DFT-r2SCAN gives a Ga atom (neighbours O at 1.83, 1.86, 1.90 and 1.91 Å; nearest metal In at 3.23 Å) in amorphous oxide with a metal composition of In:Ga:Zn = 3:1:2 (defect-free, quenched sample 5) (remark: not checked against measurements; a learned potential made the glass) an initial-state Ga 1s binding-energy shift (relative to its element's mean in the defect-free film) of -0.07 eV.

HSE06+rVV10 on r²SCAN+rVV10 geometries predicts that a lone aluminum (Al) atom on free-standing pristine monolayer 1H-WSe2, lattice stretched 6% in both in-plane directions (remark: the same calculation in r2SCAN+rVV10 missed its lab check) has a binding energy (at its deepest site, against the free atom, positive if bound) of 3.31 eV and an energy relative to the free atom (at the transition state for passing through) of -0.62 eV.

CCSD(T)//ωB97X-D3(BJ) gives the gas-phase ion-pair formation e⁻ + AlMe(SiMe3) → Al(SiMe3)⁺ + CH3⁻ + e⁻ (remark: not checked against measurements) a thermochemical threshold energy at 0 K of 8.75 eV.

r²SCAN (VASP) predicts that Mg on Al's site at the intrinsic stacking fault on (111) in Al (Fm-3m) (remark: not checked against measurements) has a segregation energy (on the site nearest the fault plane, negative if bound) of -0.034 eV.

ωB97M-V//r²SCAN+rVV10 gives the reaction Hf(OtBu)4 → Hf(OtBu)3* + OtBu* (Hf(OtBu)4 = tetrakis(tert-butoxo)hafnium) on hydroxylated monoclinic ZrO2 (-111) surface with a bridging OH density of 4.5 nm⁻² (1.33 nm² cell) (remark: r2SCAN+rVV10 missed its lab check on barriers; a lower path may exist; crowded by its periodic images; the saddle may be that of another motion) a transition-state energy (relative to the separated reactants) of -1.89 eV.

rev-vdW-DF2 predicts that cyclo[CH(SiH)CHCHCHCH] adsorbed on Ru/Si-terminated CsCl-type RuSi(110) has a shortest bond from adsorbate Si to surface Ru of 2.45 Å, a shortest bond from adsorbate Si to surface Si of 2.59 Å, a shortest bond from adsorbate C to surface Ru of 2.28 Å, a Si-H bond length within the adsorbate of 1.50 Å, a Si-C bond length within the adsorbate of 1.98 Å and a longest C-C bond length within the adsorbate of 1.52 Å.

r²SCAN+rVV10 predicts that the reaction Ru(tmm)(CO)3 → C7H5O3Ru* + H* (by C-H scission; Ru(tmm)(CO)3 = tricarbonyl(trimethylenemethane)ruthenium) at a full inhibitor layer of trimethoxy(propyl)silane (bound by Si(nPr)(OMe)3 → SiC6H15O3* + ½ H2; 1.8 per nm²) on clean (111) facet of Pt (1.67 nm² cell) (remark: not checked against measurements; an unconfirmed saddle) has a transition-state energy (relative to the separated reactants) of 1.02 eV, an activation barrier (from the adsorbed state) of 1.61 eV and a shift of the transition-state energy by the inhibitor (inhibited less uninhibited surface, each at its best site) of 4.05 eV.

HSE06 ΔSCF gives an O atom (bonded to 3 Al at 1.80 to 1.87 Å; 4.6 Å into the amorphous Al2O3 from the interface) in a stack of a-Al2O3 on a-Si3N4 (remark: atoms' shifts narrowly missed their lab check; one small model of the interface) a core-level O 1s binding-energy shift (relative to the mean line inside the amorphous Al2O3) of -0.48 eV.